| formula | case | theory | remark | charge state of lowest formation energy over the whole Si band gap [e] |
|---|---|---|---|---|
| an O vacancy near the interface of Hf0.5Zr0.5O2/SiO2 on Si(001) | 4.6 Å into the amorphous Hf0.5Zr0.5O2 from interface 2, the first interface of SiO2 with Hf0.5Zr0.5O2, at a site bonded to 2 Hf + 1 Zr | HISS | one site in one model; shallow levels aren't counted; a lower structure may be missing | 2 |
| interstitial O near the interface of nitrided SiO2 on Si(110) | 9.4 Å into the Si from interface 2, bonded to 2 Si at charge 0 | DFT-HSE06 | one site in one model; shallow levels aren't counted | 0.00 |
| near-interface O interstitial in HfO$_{2}$/Si(001) | 6.5 Å into the amorphous HfO2 from interface 1, the upper (001) face of Si against HfO2, bonded to 3 Hf + 1 O at charge 0, bonded to 3 Hf at charge -2 | DFT-HSE06 | one site in one model; shallow levels aren't counted; includes a wider rearrangement of the stack; its depth differs with its charge | -2 |
| regular Si atom (as a self-trapping site) near the interface of HfO2/SiO2 on Si(110) | 2.4 Å into the amorphous SiO2 from interface 1, the upper (110) face of Si against SiO2, at a site bonded to 4 O | DFT-HSE06 | one site in one model; shallow levels aren't counted | 0.00 |
| Ge-for-Si substitution near the Si$_{4}$O$_{5}$N$_{2}$/Si(001) interface | 1.4 Å into the amorphous Si4O5N2 from interface 2, at a site bonded to 1 N + 3 O | HISS | one site in one model; shallow levels aren't counted | 0.00 |
| an N dangling bond (backed by two Si) with O in place of the N near the interface of Si2N2O on Si(001) | 4.6 Å into the amorphous Si2N2O from interface 1 | DFT-HSE06 | one site in one model; shallow levels aren't counted | 0.00 |
| P-for-Si substitution near the Si$_{3}$N$_{4}$/Si(001) interface | 9.3 Å into the Si from interface 1 | DFT-r2SCAN | one site in one model; shallow levels aren't counted | 1 |